[r2SCAN] In2Pd6Sb (No. 189): field gradient Vzz (In) = 12.4 ×10²¹ V/m², field gradient's asymmetry (In) = 0.00, quadrupole coupling size (In) = 231 MHz, highest NQR line (In) = 38.4 MHz, field gradient Vzz (Sb) = 11.2 ×10²¹ V/m², field gradient's asymmetry (Sb) = 0.00
[r2SCAN] Sc3NbRh4 (P4/mmm): field gradient Vzz (Nb) = 0.57 ×10²¹ V/m², field gradient's asymmetry (Nb) = 0.00, quadrupole coupling size (Nb) = 4.37 MHz, highest NQR line (Nb) = 0.729 MHz
[r2SCAN] Al4Ga2Ba3 (No. 12): field gradient Vzz (Ga) = -1.83 ×10²¹ V/m², field gradient's asymmetry (Ga) = 0.89, quadrupole coupling size (Ga) = 7.55 MHz, highest NQR line (Ga) = 4.25 MHz
[r2SCAN] Ga7Ir2Sc (No. 139): field gradient Vzz (Sc) = -0.63 ×10²¹ V/m², field gradient's asymmetry (Sc) = 0.00, quadrupole coupling size (Sc) = 3.34 MHz, highest NQR line (Sc) = 0.717 MHz
[r2SCAN] Sc5GeBi2 (No. 62): field gradient Vzz (Ge) = 4.24 ×10²¹ V/m², field gradient's asymmetry (Ge) = 0.12, quadrupole coupling size (Ge) = 20.1 MHz, highest NQR line (Ge) = 3.34 MHz, field gradient Vzz (Bi) = -11.0 ×10²¹ V/m², field gradient's asymmetry (Bi) = 0.91
[r2SCAN+U] ordered Ba0.8Sr0.2FeO3 (No. 123): field gradient Vzz (Sr) = -0.42 ×10²¹ V/m², field gradient's asymmetry (Sr) = 0.00, quadrupole coupling size (Sr) = 3.09 MHz, highest NQR line (Sr) = 0.515 MHz
[r2SCAN+rVV10] TlPH2Se2 (No. 12): field gradient Vzz (Tl) = 9.32 ×10²¹ V/m², field gradient's asymmetry (Tl) = 0.51, field gradient Vzz (P) = 2.00 ×10²¹ V/m², field gradient's asymmetry (P) = 0.44, field gradient Vzz (H) = 1.61 ×10²¹ V/m², field gradient's asymmetry (H) = 0.04
[r2SCAN] ZnAg8Sc2 (No. 12): field gradient Vzz (Sc) = 0.39 ×10²¹ V/m², field gradient's asymmetry (Sc) = 0.41, quadrupole coupling size (Sc) = 2.08 MHz, highest NQR line (Sc) = 0.438 MHz, field gradient Vzz (Zn) = -2.58 ×10²¹ V/m², field gradient's asymmetry (Zn) = 0.44
[r2SCAN] Al2In2RhSr (No. 51): field gradient Vzz (In) = 6.12 ×10²¹ V/m², field gradient's asymmetry (In) = 0.22, quadrupole coupling size (In) = 114 MHz, highest NQR line (In) = 19.0 MHz
[r2SCAN] SnPbF6 (No. 148): field gradient Vzz (Pb) = -4.28 ×10²¹ V/m², field gradient's asymmetry (Pb) = 0.00, field gradient Vzz (Sn) = -1.47 ×10²¹ V/m², field gradient's asymmetry (Sn) = 0.00, field gradient Vzz (F) = 11.9 ×10²¹ V/m², field gradient's asymmetry (F) = 0.16
[r2SCAN] Ir2FeMn (No. 123): field gradient Vzz (Mn) = -1.29 ×10²¹ V/m², field gradient's asymmetry (Mn) = 0.00, quadrupole coupling size (Mn) = 10.3 MHz, highest NQR line (Mn) = 3.10 MHz, field gradient Vzz (Fe) = -3.20 ×10²¹ V/m², field gradient's asymmetry (Fe) = 0.00
[r2SCAN+rVV10] Na2SnBr6 (P-31m): field gradient Vzz (Na) = 0.21 ×10²¹ V/m², field gradient's asymmetry (Na) = 0.00, quadrupole coupling size (Na) = 0.534 MHz, highest NQR line (Na) = 0.267 MHz, field gradient Vzz (Sn) = -0.006 ×10²¹ V/m², field gradient's asymmetry (Sn) = 0.00
[r2SCAN+rVV10] RaSeS2 (P-421m): field gradient Vzz (Ra) = -2.31 ×10²¹ V/m², field gradient's asymmetry (Ra) = 0.00, field gradient Vzz (Se) = -59.8 ×10²¹ V/m², field gradient's asymmetry (Se) = 0.41, field gradient Vzz (S) = 24.4 ×10²¹ V/m², field gradient's asymmetry (S) = 0.16
[r2SCAN] Ga3Ta2Sc4N3 (No. 15): field gradient Vzz (Ta) = 7.69 ×10²¹ V/m², field gradient's asymmetry (Ta) = 0.34, quadrupole coupling size (Ta) = 590 MHz, highest NQR line (Ta) = 125 MHz
[r2SCAN] MgRhGa2 (Cmcm): field gradient Vzz (Mg) = -2.14 ×10²¹ V/m², field gradient's asymmetry (Mg) = 0.51, quadrupole coupling size (Mg) = 10.3 MHz, highest NQR line (Mg) = 2.96 MHz, field gradient Vzz (Rh) = 5.30 ×10²¹ V/m², field gradient's asymmetry (Rh) = 0.78
[r2SCAN] Cu10MgY (No. 47): field gradient Vzz (Y) = 5.67 ×10²¹ V/m², field gradient's asymmetry (Y) = 0.10, field gradient Vzz (Mg) = 1.69 ×10²¹ V/m², field gradient's asymmetry (Mg) = 0.07, quadrupole coupling size (Mg) = 8.12 MHz, highest NQR line (Mg) = 2.44 MHz
[r2SCAN] AgPd4Ba2Sb3 (No. 115): field gradient Vzz (Ba) = -1.50 ×10²¹ V/m², field gradient's asymmetry (Ba) = 0.95, quadrupole coupling size (Ba) = 8.58 MHz, highest NQR line (Ba) = 4.89 MHz, field gradient Vzz (Ag) = 7.14 ×10²¹ V/m², field gradient's asymmetry (Ag) = 0.00
[r2SCAN] Hf3Mo2Zn (Cmmm): field gradient Vzz (Mo) = -5.97 ×10²¹ V/m², field gradient's asymmetry (Mo) = 0.53, quadrupole coupling size (Mo) = 3.18 MHz, highest NQR line (Mo) = 0.908 MHz, field gradient Vzz (Zn) = 1.54 ×10²¹ V/m², field gradient's asymmetry (Zn) = 0.53
[r2SCAN] Zn2BaSi2O7 (No. 63): field gradient Vzz (Ba) = 15.4 ×10²¹ V/m², field gradient's asymmetry (Ba) = 0.28, quadrupole coupling size (Ba) = 88.1 MHz, highest NQR line (Ba) = 44.6 MHz, field gradient Vzz (Zn) = 1.15 ×10²¹ V/m², field gradient's asymmetry (Zn) = 0.86
[r2SCAN] Y2ZnIn3 (Pmm2): field gradient Vzz (Zn) = 3.57 ×10²¹ V/m², field gradient's asymmetry (Zn) = 0.10, quadrupole coupling size (Zn) = 10.5 MHz, highest NQR line (Zn) = 3.15 MHz
[r2SCAN] Ca4ZnIn (C2/c): field gradient Vzz (Zn) = 1.95 ×10²¹ V/m², field gradient's asymmetry (Zn) = 0.54, quadrupole coupling size (Zn) = 5.77 MHz, highest NQR line (Zn) = 1.64 MHz, field gradient Vzz (In) = 6.57 ×10²¹ V/m², field gradient's asymmetry (In) = 0.91
[r2SCAN+rVV10] InMgYCl6 (No. 163): field gradient Vzz (In) = -0.85 ×10²¹ V/m², field gradient's asymmetry (In) = 0.00, quadrupole coupling size (In) = 15.9 MHz, highest NQR line (In) = 2.65 MHz, field gradient Vzz (Cl) = -4.58 ×10²¹ V/m², field gradient's asymmetry (Cl) = 0.19
[r2SCAN] PtIr3Mg2Si4 (No. 115): field gradient Vzz (Mg) = 1.23 ×10²¹ V/m², field gradient's asymmetry (Mg) = 0.01, quadrupole coupling size (Mg) = 5.93 MHz, highest NQR line (Mg) = 1.78 MHz
[r2SCAN+rVV10] ordered MnTe0.5Se1.5 (No. 6): field gradient Vzz (Te) = -4.50 ×10²¹ V/m², field gradient's asymmetry (Te) = 0.28